Computed values

| compound | symmetry | case | theory | result |
|---|---|---|---|---|
| Pd<sub>5</sub>Sn<sub>8</sub> | Pm-3m, No. 221 | - | r²SCAN | average volume per atom 22 Å³/atom |
| CuNiO<sub>2</sub> | C2/m, No. 12 | (100) surface | RPBE | H adsorption energy (RPBE) -0.44 eV; OH adsorption energy using the revised PBE functional of Hammer, Hansen and Nørskov 1.00 eV; ΔE(*H) − ΔE(*OH) (GGA-RPBE) -1.45 eV |